DFT results

1. cubic BN, silicon–vacancy complex (Si_B–Va_B), charge -2: DFT-r2SCAN (remark: such values missed their lab check, which had only other elements) initial-state B 1s binding-energy shift from the perfect crystal (one atom 2.2 Å from the defect's centre) -1.46 eV, initial-state B 1s binding-energy shift from the perfect crystal (mean over 2 atoms 2.8 Å from the defect's centre) -1.69 eV, initial-state B 1s binding-energy shift from the perfect crystal (mean over 4 atoms 3.3 Å from the defect's centre) -1.76 eV, initial-state B 1s binding-energy shift from the perfect crystal (one atom 3.7 Å from the defect's centre) -1.81 eV